Calculated properties

With ωB97X-D3(BJ), we obtain for the transition state of the gas-phase silylation MoO2F2 + Si2Cl6 → MoO2(SiCl3)F + SiCl3F (singlet path) a Si-F distance (forming bond) of 1.75 Å and a Si-F Mayer bond order (forming bond) of 0.77.